Calculated properties

At the LDA level, Si₃C (No. 186) shows a N(E) within ~0.2 eV of EF of 0.185 states/eV per atom.

At the PET-OMat-S (machine-learned potential) level, Li₂CaSe₂ (No. 164) shows a C44 of 30.15 GPa, a νH of 0.216, a longitudinal sound speed in the polycrystalline material of 4.874 km/s, a vt (polycrystal) of 2.934 km/s and a θD from the mean sound velocity of 347.9 K.

According to HSE06, Y3Cd2Ag (P4/mmm) has a calculated energy band gap of 0.00 eV.

At the rVV10 level, Pb₂MnO₂Cl₂ (No. 139) shows a formation energy from the elements of -1.35 eV atom⁻¹.

At the BEEF-vdW level, Mg₂In₂I₃BrCl₂ (No. 69) shows a formation energy from the elements of -1.23 eV atom⁻¹.

At the WC level, LiHfRhGe (No. 216) shows a minimum optical phonon frequency ω_min at the Γ point (imaginary modes negative) of 169.1 cm⁻¹.

According to PBEsol, Ti₄AgAl₅ (No. 123) (constrained to the Ni₄AgAl₅ lattice) has a N(E) within ~0.2 eV of EF of 0.616 states/eV per atom.

According to r²SCAN+D3(BJ), 1T-vanadium(IV) telluride (No. 164) (+4.5% [11̄00]/[112̄0] shear strain) has a net magnetic moment μ of 0.43 Bohr magnetons per atom.

According to PBEsol, Ni₄AlAs₃ (No. 187) has a V/N of 13.7 Å^3/atom.

At the HSE06 level, Rb2Te (P4/nmm) shows a V/N of 48.1 Å^3/atom.

According to r2SCAN, Na₂SnCd₂Te₄ (No. 12) has a D_calc of 5.099 g cm⁻³, a mean distance to the closest neighbouring atom of 2.936 Å, a lattice parameter a of 17.09 Å, a b-axis lattice constant of 4.507 Å, a lattice constant c of 8.693 Å and a lattice parameter β (conventional cell) of 118.9 degrees.

At the HSE06 level, Cu₄SnSiS₆ (No. 8) shows a mixing energy relative to Cu₂SiS₃ and Cu₂SnS₃ in the Cmc21 structure of 4.964 meV per atom.

According to HSE06, Al5As3O3 (Pmm2) has a calculated energy band gap of 0.62 eV.

According to LDA, Sr₂Ca (No. 139) (remark: doubtful: it includes the strain energy of another functional's geometry) has a formation energy from the elements of 0.02 eV atom⁻¹.

According to AM05, Al₂PBi (No. 122) (remark: doubtful) has an effective mass of electrons of 0.32 m0.

According to WC, Mg2AuAg (Fm-3m) has a N(E) within ~0.2 eV of EF of 0.271 states/eV per atom and a ⟨vF⟩ of 12.71 10⁵ m/s.